DFT results

When the reaction O-AlMe2* + H2 → O-AlHMe* + CH4 (co-reactant's ligand exchange; following O-H* + AlMe3 → O-AlMe2* + CH4; the grafted Al is bonded to one O and one OH of the surface) on α-cristobalite SiO2(101) at a hydroxyl coverage of 4.9 nm⁻² (one OH per silanol Si) (1.63 nm² supercell) is calculated with RPBE//r2SCAN+rVV10 (remark: not checked against measurements; includes a rearrangement after desorption), the ΔE_des (gaseous product) is -0.62 eV.